{"formula": "Σ73 (981)[-111] symmetric tilt grain boundary in fcc Cu", "xc": "r2SCAN + Landauer transport", "remark": "this method missed its lab check; may include another fault beside the boundary; a lower structure may exist; may depend on the cell's size; the boundary changed form in its last relaxation", "specific resistance [fΩ m²]": 0.0554, "mean electron reflection probability [%]": 6.09, "Landauer conductance per area [×10¹⁵ S/m²]": 1.099}
{"formula": "Σ85 (13 1 0)[001] symmetric tilt grain boundary in bcc Mo", "xc": "PBEsol + Landauer transport", "remark": "the same calculation in r2SCAN missed its lab check", "specific resistance [fΩ m²]": 0.272, "mean electron reflection probability [%]": 25.8, "Landauer conductance per area [×10¹⁵ S/m²]": 0.9458}
{"formula": "Σ3 [1-10] (774)/(558) asymmetrical tilt grain boundary in bcc tungsten", "xc": "PBEsol + Landauer transport", "remark": "the same calculation in r2SCAN missed its lab check", "specific resistance [fΩ m²]": 1.41, "mean electron reflection probability (incident from the (774) grain) [%]": 56.3, "mean electron reflection probability (incident from the (558) grain) [%]": 56.5, "Landauer conductance per area [×10¹⁵ S/m²]": 0.4008}
{"formula": "the (201) twin boundary in C54 TiSi2", "case": "with a the shortest axis and c the longest", "xc": "LAK + Landauer transport", "remark": "the same calculation in r2SCAN missed its lab check on pure metals' clean boundaries", "specific resistance [fΩ m²]": 2.26, "mean electron reflection probability [%]": 60.0, "Landauer conductance per area [×10¹⁵ S/m²]": 0.2659}